Computed values

[HSE06, as a correction to r2SCAN+rVV10] HgCd4Te5 (space group I-4), (120) surface: HSE06 depth of the valence band maximum below the vacuum level = 5.64 eV, electron affinity χ calculated with HSE06 = 4.41 eV
[r2SCAN] orthorhombic ScC (scandium carbide) (space group Pnma, #62): E_f = -0.6 eV atom⁻¹